Calculated properties

Crystal & Theory & Remark & Energy barrier for an adatom at the upper step edge to descend by exchange with a step-edge atom [eV] & E$_{ES}$ (exchange), descent saddle relative to terrace saddle [eV] \\
\hline
a single Ir adatom at a B step (with a triangular microfacet), with Sn in every second site of its edge, of Ir(111) & r2SCAN+rVV10 & this method missed its lab check on barriers; the search for paths was incomplete; the adatom is metastable, as it's lower once it enters or rearranges the surface; a saddle lies slightly off the traced path; the added element's arrangement is assumed & 0.353 & 0.053 \\